PBE run on BiInSb₄Te₉, atomically thin sheet, in-plane strain: -0.8%, biaxial (remark: doubtful) finished: ionization potential (IP) = 4.72 eV
PBE+D3(BJ) run on CdSnO₂ [P4mm], cell parameters taken from MgSnO₂ finished: average nearest-neighbor distance = 2.195 angstrom, average Cd-site bond length (4 nearest neighbors) = 2.244 angstrom